A Zn atom (bonded to 4 O; 2.96 Å from the defect) at an O vacancy holding one H (charge -1; as H on metal; the missing O was bonded to 1 Ga and 2 Zn; nearest metals Ga at 1.8 Å, Zn at 2.1 Å, In at 2.5 Å, Zn at 3.0 Å and Zn at 3.4 Å) in a-InGaZnO₄ was studied in LAK on r²SCAN geometries (remark: such values missed their lab check; a learned potential made the glass; metals trap two of the electrons, and in HSE06 such forms are almost never as stable as charge +1; includes a lasting rearrangement of the glass), where its ⁶⁷Zn NQCC (C_Q) equals 32.3 MHz.
Within RPA@PBEsol//r²SCAN+rVV10, the reaction HF(g) → HF(surface, split or whole) on rearranged form of amorphous SiO2 with OH, after adsorbing 5.5 HF per nm² (1.45 nm² cell) (remark: not checked against measurements; a rebuilt layer, which a real surface needn't reach; one patch of a glass that a learned potential made) is found to have an average reaction energy from zero to this coverage of -0.74 eV.